{"formula": "TaPt3", "sg": "Pm-3m", "xc": "DFT (PBEsol)", "incompressibility [GPa]": 292}
{"formula": "AlInN2", "sg": "P-4m2", "xc": "revPBE", "lowest zone-center optical phonon frequency (negative if imaginary) [cm^-1]": 194.6}